Computed values

- HfPdZn4 (P6/mmm): r2SCAN reflectance (450 nm) 44 %, reflectance (550 nm) 53 %, reflectance (633 nm) 53 %, reflectance (650 nm) 53 %